| Formula | Theory | Work function [eV] |
|---|---|---|
| A15 Nb3Ge(221) surface | r²SCAN | 3.81 |